DFT results

## Sn impurity at the bcc-Mo Σ11(113)[1$\bar{1}$0] STGB, solute swapped for a Mo atom 2.7 Å from the plane of the boundary, one per 0.99 nm² of boundary area
r2SCAN meta-GGA results
remark: this method missed its lab check
segregation energy from a substitutional site in bulk Mo (negative if bound): -0.57 eV

## Pt at the Mo(110)/α-quartz SiO$_{2}$(0001) coincidence interface with O-terminated SiO$_{2}$, solute replacing the most open Mo atom, one per 1.19 nm², 17:6 surface-cell coincidence, 4.7° rotation, strain on SiO$_{2}$ -0.9% and -4.3%
r2SCAN meta-GGA results
remark: not checked against measurements; an idealized interface, with no sites tried inside the SiO2; the partner has distorted
segregation energy from a substitutional site in bulk Mo (negative if bound): -0.30 eV

## Ga at the coincidence interface of Mo(110) with bcc Ta(110), one solute atom per 0.63 nm², matched at 9:8 surface cells, rotated by 19.5°, Ta strained by 1.1% and 1.1%
RPBE results
remark: not checked against measurements; an idealized interface, with no sites tried inside the Ta; an atom of the conductor has entered the other material
segregation energy from a substitutional site in bulk Mo (negative if bound) (most stable site): -0.36 eV

## Pd at the Mo/β-Si$_{3}$N$_{4}$ coincidence phase boundary, (110) plane of Mo against (0001) plane of β-Si$_{3}$N$_{4}$, one solute per 1.05 nm² of interface, lattice-matched at 15:2 surface cells with a 19.5° twist, mismatch strain of 3.6% and 1.5% taken up by Si$_{3}$N$_{4}$
RPBE results
remark: not checked against measurements; an idealized interface, with no sites tried inside the Si3N4
segregation energy from a substitutional site in bulk Mo (negative if bound) (most stable site): -1.58 eV

## Mo(110)/double-layer graphene coincidence interface containing Zr, one solute atom per 1.12 nm², matched at 16:22 surface cells, rotated by 6.2°, graphene strained by -0.1% and -2.6%
r2SCAN+rVV10 results
remark: not checked against measurements; an idealized interface, with no sites tried inside the graphene
segregation energy from a substitutional site in bulk Mo (negative if bound) (most stable site): -1.81 eV

## interfacial Ir at coincident Mo(001)/TiN(001), substitutional solute on the Mo sublattice at 1.6 Å from the interfacial plane, 0.79 nm² per solute, 8:9 supercell matching, rotation 45°, in-plane strain in TiN of -0.7% and -0.7%
r2SCAN meta-GGA results
remark: not checked against measurements; an idealized interface, with no sites tried inside the TiN
segregation energy from a substitutional site in bulk Mo (negative if bound): -0.85 eV

## Ge at the coincidence interface of Mo(110) with Ru(0001), substituting for Mo 1.2 Å from the interface plane, one solute atom per 1.05 nm², matched at 15:16 surface cells, rotated by 24.7°, Ru strained by 3% and 0.9%
r2SCAN meta-GGA results
remark: not checked against measurements; an idealized interface, with no sites tried inside the Ru
segregation energy from a substitutional site in bulk Mo (negative if bound): -0.35 eV

## Si at the coincidence interface of Mo(110) with N-terminated WC-type TaN(0001), substituting on the most compressed Mo site, one solute atom per 1.05 nm², matched at 15:14 surface cells, rotated by 0.4°, TaN strained by 1.4% and -0.7%
r2SCAN meta-GGA results
remark: not checked against measurements; an idealized interface, with no sites tried inside the TaN
segregation energy from a substitutional site in bulk Mo (negative if bound): 1.77 eV